interstitial H in amorphous In-Ti oxide (In:Ti = 5:1), charge -1, with H bonded to In at 1.90 Å, In at 1.97 Å, and 2.42 Å from the nearest O | DFT (r2SCAN) (remark: a learned potential made the glass; this method's wavenumbers just missed their lab check) | maximum harmonic vibrational wavenumber of H: 1552 cm⁻¹ | Bader charge on H: -0.51 e
Sr- and Ta-codoped o-Hf0.5Zr0.5O2 (Pca2₁), Sr at 3.12% and Ta at 6.25% of the cation sublattice, stress-free, one quasi-random Zr15Hf14Ta2SrO64 cell, single domain, axis 1 the long one and 3 along the polarization as counted from fluorite | DFT (PBEsol) (remark: not checked against measurements) | C44: 83 GPa | C55: 85 GPa | C66: 122 GPa
reaction Ir(CH2CHCHCH2)(Cp)* → Ir(CH2CHCCH2)(Cp)* + H* on Ir(111) precovered with 5.6 CO per nm², 1.61 nm² cell | harmonic transition-state theory on RPBE//rev-vdW-DF2 (remark: the barrier may be too low, as DFT didn't follow the whole path; any barrier to entering the layer is left out; the saddle is mainly another motion than the bond's breaking; may be too fast, as any rise to the separated fragments isn't counted) | common logarithm of the reaction probability per surface collision from the gas phase at 300 °C, layer blocking not included: -15.4
α-cristobalite SiO2(101) slab bearing 4.9 single silanols (≡Si-OH) per square nanometer of surface, band of the Si-O stretch of OH bonded to Si (mixed with the motion of the slab's own bonds; 3 modes per cell) at the reacting site before the step O-HfBr3* + H2O → O-HfBr2(OH)* + HBr (earlier: HfBr4 binds at O-H and loses Br as HBr), 1.6 nm² cell | rev-vdW-DF2 (remark: not checked against measurements) | infrared intensity per cell for polarization perpendicular to the surface: 27 km/mol
SiBrN(CH3)2* → SiN(CH3)2* + Br* on Si-terminated ZrSi2(021) (c < a < b) | RPBE//rev-vdW-DF2 (remark: not checked against measurements) | ΔE_rxn (species adsorbed separately): -0.90 eV
antipolar Pbca HfO2 (001) slab in vacuum (6 cation layers), indexed on a 10.0 × 5.2 × 5.0 Å cell, bare, doped with 2 N for O and 1 O vacancy per 52 Å² cell, dopants in the second cation layer | r2SCAN+rVV10 (remark: this method missed its lab check; includes a move of the O vacancy to the surface; includes a rearrangement of a face with the dopants in the middle) | seg. energy w.r.t. film centre (negative = favourable): -0.570 eV per N
reaction Mo((CH3)3CN)2(N(CH3)2)2* → Mo(CH3C(CH2)(CH3)N)((CH3)3CN)(N(CH3)2)2* + H* on Si-terminated tetragonal MoSi2(112) precovered with 1.8 (CH3)3CN per nm², 1.65 nm² cell | harmonic transition-state theory on RPBE//rev-vdW-DF2 (remark: the surface itself rearranges; may be too fast, as any rise to the separated fragments isn't counted) | common logarithm of the reaction probability per surface collision from the gas phase at 300 °C, layer blocking not included: -55.0
gaseous HfCl3(hmds), name: (bis(trimethylsilyl)amido)trichlorohafnium | G0W0@ωB97X-D3(BJ)//ωB97X-D3(BJ) (remark: not checked against measurements) | binding energy of occupied level 19, counted from the highest, with levels of like energy grouped: 16.8 eV | binding energy of occupied level 20, counted from the highest, with levels of like energy grouped: 22.3 eV | binding energy of occupied level 21, counted from the highest, with levels of like energy grouped: 22.9 eV | binding energy of occupied level 22, counted from the highest, with levels of like energy grouped: 23.3 eV | binding energy of occupied level 23, counted from the highest, with levels of like energy grouped: 24.2 eV | binding energy of occupied level 24, counted from the highest, with levels of like energy grouped: 24.4 eV
Ti(OiPr)4 adsorbed on hydroxylated β-Ga2O3(010), with 5.8 terminal OH and 5.8 bridging OH per nm², coverage 0.49 per nm², intact | r2SCAN+rVV10 (remark: not checked against measurements) | E_ads (negative for stable adsorption): -2.00 eV
antimony(III) telluride (Sb2Te3), PKA on the Sb sublattice, tetradymite structure, bonded to 6 Te, 140-atom cell at 0 K, at r2SCAN+rVV10's lattice, kicked along [-0.38 -0.62 1 0.15], 31° from pointing at a bonded neighbour, on a line that passes 1.5 Å from the Te atom 2.6 Å ahead, one trajectory after a recoil of 7.57 eV | DFT (r2SCAN) (remark: not checked against measurements) | stored defect energy after relaxation: 1.10 eV
Ga-doped polar orthorhombic ZrO2 (Pca2₁) with Ga on 12.5% of cation sites and charge-compensating vacancies on 3.12% of O sites, (111) film at 0% biaxial strain, one quasi-random Zr28Ga4O62 cell | r2SCAN+rVV10 (remark: the polar phase is strongly distorted) | average effective coordination number of Ga: 5.1 | average bond length of Ga: 1.957 Å | average effective coordination number of Zr: 6.3 | average bond length of Zr: 2.130 Å | average effective coordination number of O: 3.2 | average bond length of O: 2.106 Å
otherwise uncovered Si0.5Ge0.5(001)-2×1, commensurate with the silicon lattice at −2.0% strain, reaction In(CH3)2* → InCH3* + CH3* (decomposition of an adsorbed fragment; the group's CH3 moves to a surface Si atom that is three or more bonds from its site, and its In atom bonds to a surface Si atom that is two bonds from its site) at the two atoms of one dimer (Si-In(CH3)2 and Si-CH3), 2.36 nm² cell | transition-state theory on rev-vdW-DF2//r2SCAN+rVV10 (remark: r2SCAN+rVV10 missed its lab check on barriers; a state with two lone dangling bonds may have a lower, spin-polarized form; one random arrangement of the alloy) | log10 k (s⁻¹) for barrier crossing from the initial state of the path, 400 °C: 11.5 | log10 k (s⁻¹) for barrier crossing from the initial state of the path, 600 °C: 11.8 | log10 k (s⁻¹) for barrier crossing from the initial state of the path, 800 °C: 11.9 | log10 k (s⁻¹) for barrier crossing from the initial state of the path, 1000 °C: 12.0
amorphous form of In2O3, O atom (bonded to 4 In at 2.09 to 2.25 Å), defect-free, quenched sample 5 | r2SCAN with semicore states (remark: such values missed their lab check; a learned potential made the glass) | ¹⁷O quadrupole coupling C_Q (eQV_zz/h): 3.15 MHz
amorphous InGaZnO4 with 6.9 OH per nm², band of the O-H stretch of OH bonded to Al and In (one mode per cell) at the reacting site after the step O-H* + AlMe3 → O-AlMe2* + CH4, 1.2 nm² cell | rev-vdW-DF2 (remark: such values missed their lab check in r2SCAN+rVV10; one small patch, and a learned potential made the glass; the product may have lower forms) | wave number (harmonic): 3704 cm⁻¹
amorphous In-Ga-O with In:Ga = 2:1, O atom (neighbours Ga at 2.08 Å (which has 5 O), In at 2.17 Å (4 O), In at 2.25 Å (5 O), In at 2.32 Å (6 O); 3.05 Å from the defect) at an O vacancy (charge +2; the missing O was bonded to 3 In; nearest metals In at 2.3 Å, In at 2.6 Å, Ga at 2.9 Å, In at 3.3 Å and Ga at 3.4 Å), 1 eV broadening, energy scale calibrated to ZnO's measured peak | r2SCAN with a full core hole (remark: not checked against measurements; a learned potential made the glass) | O K-edge absorption intensity at the top of peak 1 of 3 (as a cross section): 0.84 Mb | O K-edge XAS peak cross-section (peak 2 of 3): 0.78 Mb | oxygen K-edge X-ray absorption cross section at peak 3 of 3: 0.87 Mb
amorphous In-Ga-Zn oxide (In:Ga:Zn = 1:3:6), O atom (bonded to 1 Ga and 3 Zn; 2.92 Å from the defect) at an O vacancy holding two H (charge +2; as one H on metal and a hydroxyl; the missing O was bonded to 2 Ga and 1 Zn; nearest metals Ga at 1.8 Å, Ga at 1.9 Å, Zn at 2.6 Å, Zn at 3.2 Å and Ga at 3.4 Å) | LAK on r2SCAN geometries (remark: such values missed their lab check; a learned potential made the glass) | ¹⁷O quadrupole coupling C_Q (eQV_zz/h): -3.49 MHz
the reaction Al(CH3CH(CH2)CH3)2Cl* → Al(CH3CH(CH2)CH3)2* + Cl* on Al/Ru-terminated RuAl(110) | r2SCAN+rVV10//rev-vdW-DF2 (remark: this method puts whole depositions too far uphill; the slab's lower magnetic state isn't used) | ΔE_rxn (species adsorbed separately): 0.14 eV
near-interface O vacancy in HfO2/Ge(001), 0.2 Å into the amorphous HfO2 from interface 2, the lower (001) face of Ge against HfO2, at a site bonded to 2 Ge + 1 Hf | hybrid DFT (HSE06) (remark: one site in one model) | net spin magnetic moment in charge state 0: 0.00 μ_B | smallest Ge-Ge interatomic distance across the vacant site (charge state 0): 2.61 Å
amorphous Ga-Zn-O with Ga:Zn = 2:1, O atom (neighbours Ga at 1.81 Å (which has 4 O), Ga at 1.85 Å (3 O), Zn at 1.99 Å (4 O); 3.6 Å from the defect) at an O vacancy holding one H (charge 0; as H on metal; the missing O was bonded to 2 Ga and 1 Zn; nearest metals Ga at 1.7 Å, Ga at 1.9 Å, Zn at 2.0 Å, Zn at 3.1 Å and Ga at 3.3 Å) | DFT (r2SCAN) (remark: a learned potential made the glass; it may ionize in a larger cell; this form is never the stable one in HSE06) | Ns↑ − Ns↓ in the atom's PAW sphere: 0.011 electrons | p contribution to the atom's net spin in its projector augmented-wave (PAW) sphere: 0.037 electrons
silicon (Si) (#227), Sn_Si at the vacancy-type Frank partial, Burgers vector 1/3⟨111⟩, line along ⟨110⟩, fault plane (111), core structure: 5/7 ring, with every atom fourfold, one defect per 15.4 Å of line | dielectric-dependent r2SCAN hybrid on r2SCAN geometries (remark: the same calculation in r2SCAN missed its lab check) | defect–dislocation binding energy for q = 0, positive for attraction: 0.70 eV
a single W adatom on two layers of pseudomorphic Cu on Ru(0001) | transition-state theory on PBEsol (remark: not checked against measurements; the adatom is metastable, as it's lower once it enters or rearranges the surface; it's partly embedded in the top layer; functionals disagree on its spin; the added element's arrangement is assumed; the prefactor is assumed, and may be tenfold off) | rate constant kex(25 °C) per path for exchange with a surface atom: 2.9e+10 s⁻¹ | rate constant kex(100 °C) per path for exchange with a surface atom: 1.1e+11 s⁻¹ | rate constant kex(250 °C) per path for exchange with a surface atom: 5.1e+11 s⁻¹
ordered Hf0.5Zr0.5O2 (#7), hydrogen in an interstitial position complexed with yttrium replacing zirconium, net spin 1 μB at charge -1 and 0 μB at charge -2, in a metastable form at charge -2 | DD-r2SCAN (remark: one charge is never the lowest (negative U)) | ΔQ (-1/-2): 6.30 amu^½ Å | maximum atomic displacement between charge states -1 and -2: 0.71 Å
iridium monosilicide (IrSi) (#62), vanadium hopping between interstitial positions, axes b < a < c | optB86b-vdW on r2SCAN geometries (remark: not checked against measurements) | migration energy for three-dimensional diffusion: 1.67 eV | transition-state solution energy of V, highest saddle, vs. elemental bulk V: 3.12 eV
YCl3 + HCOOH → Y(HCOO)Cl2 + HCl (gas-phase protonolysis) | transition-state theory with Eckart tunneling on ωB97M-V//ωB97X-D3(BJ) (remark: this method missed its lab check on rates; in ωB97M-V at 300 °C it's limited by collisions, so only an upper bound; overstated, as the saddle lies below the reactants) | log10 of the ratio of reaction rate to collision rate at 100 °C in the high-pressure limit: 0.0 | log10 of the ratio of reaction rate to collision rate at 200 °C in the high-pressure limit: 0.0 | log10 of the ratio of reaction rate to collision rate at 300 °C in the high-pressure limit: 0.0 | log10 of the ratio of reaction rate to collision rate at 400 °C in the high-pressure limit: -0.1
first TS of aqueous acid hydrolysis involving H3O⁺ that cleaves the Si-N bond of the silicon nitride model cluster Si(NHSiH3)(OH)2-NHSiH3, 3 further explicit waters, etchant at 1 mol/L, associative path; at this point: Si-O forms | B3LYP-D4/C-PCM | length of the Si–N bond to the leaving group: 1.904 Å | entering group–reaction centre–leaving group angle: 179 degrees
Re_5 on clean rutile TiO2(110), lowest form found, unreacted with the surface | DFT (PBEsol) (remark: the same calculation in r2SCAN+rVV10 missed its lab check; depends on the slab's thickness) | energy per metal atom referenced to the bulk phase of the metal: 2.73 eV | cohesive energy per atom of the adsorbed cluster, including its bonding to the surface, vs. free atoms (positive = bound): 6.06 eV | energy to split into supported clusters of 3 and 2 atoms: 3.39 eV
cleavage of Si-O in Si(CH2OH)(OH)2-OSiH3 by H3PO4 in water, Si(CH2OH)(OH)2-OSiH3 being a cluster model of either a low-k film or a silane monolayer, 3 further explicit waters, etchant at 1 mol/L, associative path | ωB97M-V/C-PCM//B3LYP-D4 (remark: this method missed its lab check) | ΔG‡(25 °C, largest rise from reactants or any earlier minimum): 61.6 kJ/mol | log10 of the Eyring rate constant per bond (s⁻¹) at 25 °C and 1 M etchant: 2.0
Zn-doped polar orthorhombic Hf0.5Zr0.5O2 (Pca2₁) with Zn on 3.12% of cation sites and charge-compensating vacancies on 1.56% of O sites, (111) film at +2% biaxial strain, one quasi-random Zr16Hf15ZnO63 cell, uniform polarization reversal with the polar and spacer layers swapping roles | r2SCAN+rVV10 (remark: not checked against measurements; another path to the same state is lower) | ferroelectric switching barrier: 67.4 meV per formula unit
H-terminated Ge(110) with one H per top-layer Ge atom, etch step (*Ge)(*GeH)2GeCl + Cl2(g) → (*GeH)2GeCl2 + *GeCl (Cl2 breaking the Ge-Ge back bond), 1.36 nm² cell | HSE06-D3(BJ)//r2SCAN+rVV10 (remark: not checked against measurements) | energy change from the separated reactants to the product: -2.08 eV
a single Au adatom at a close-packed step of Au(100) | transition-state theory on RPBE with r2SCAN+rVV10's prefactor (remark: the same calculation in r2SCAN+rVV10 missed its lab check on barriers) | hopping rate per path for step descent at 25 °C: 5500 s⁻¹ | hopping rate per path for step descent at 100 °C: 290000 s⁻¹ | hopping rate per path for step descent at 250 °C: 2.7e+07 s⁻¹ | hopping rate per path for step descent at 400 °C: 3.4e+08 s⁻¹
tantalum trialuminide (TaAl3) (#139), D022 structure, in tension along [100], other stresses relaxed | DFT (r2SCAN) | Young's modulus E in the linear elastic regime: 227 GPa
amorphous Ga-Zn-O with Ga:Zn = 1:2, Zn atom (bonded to 4 O; to 5 O without the defect; 3.68 Å from the defect) at an O vacancy holding one H (charge -1; as H on metal; the missing O was bonded to 1 Ga and 3 Zn; nearest metals Ga at 1.8 Å, Zn at 2.1 Å, Zn at 2.2 Å, Zn at 2.8 Å and Zn at 3.2 Å) | DFT (r2SCAN) (remark: not checked against measurements; a learned potential made the glass; metals trap two of the electrons, and in HSE06 such forms are almost never as stable as charge +1; without the cell's charged background, about 0.2 eV higher per unit of positive charge; with the core hole its sign may differ) | Zn 1s XPS binding energy shift (initial-state approximation) referenced to the mean of all Zn sites in the defect-free film: 0.28 eV | initial-state zinc 1s core-electron binding energy minus that of the same atom without the defect: 0.09 eV